Computed values

Compound, Case, Functional, Remark, Result
WOI(ads) → WI(ads) + O(ads) on the W(110) surface, -, harmonic transition-state theory on r2SCAN+rVV10//rev-vdW-DF2, the same calculation in rev-vdW-DF2 missed its lab check on barriers, log10 of the forward rate constant in s⁻¹ (200 °C) 4.8; log10 of the forward rate constant in s⁻¹ (300 °C) 6.1; log10 of the forward rate constant in s⁻¹ (400 °C) 7.0
"amorphous multicomponent oxide with In, Ga and Zn cations in a mole ratio of 2:1:1", "O atom (bonded to 4 In at 2.10 to 2.26 Å), defect-free, quenched sample 5", LAK on r2SCAN geometries, "such values missed their lab check; a learned potential made the glass; the sign means little, as η is near 1", quadrupole coupling C_Q of ¹⁷O -1.70 MHz
bromine replacing one titanium atom 4.5 Å below the silicon-terminated (021) face of C49-TiSi2, "axes a < c < b, Br relaxes off the site", BEEF-vdW on rescaled rev-vdW-DF2 geometries, "the same calculation in rev-vdW-DF2 missed its lab check on pure metals; the real surface would probably be partly covered by its own adatoms; metastable, as a structure with a displaced host atom lies over 1 eV lower", "substitution energy (Br taken from gaseous HBr minus ½ H2, Ti returned to solid Ti) 6.97 eV"
"polar orthorhombic (Pca21) Hf0.5Zr0.5O2 with Y on 6.25% of the cation sites, compensating vacancies on 1.56% of the O sites and uncompensated vacancies on 3.12% of the O sites", "stress-free, one quasi-random Hf15Zr15Y2O61 cell, single domain, axis 1 the long one and 3 along the polarization as counted from fluorite", LDA, not checked against measurements, "piezoelectric constant d33 -4.8 pm/V; piezoelectric constant d31 0.9 pm/V; piezoelectric constant d32 -2.6 pm/V; piezoelectric constant d15 -1.1 pm/V; piezoelectric constant d24 8.5 pm/V; piezoelectric constant d33,f of a clamped film (along c) -5.41 pm/V"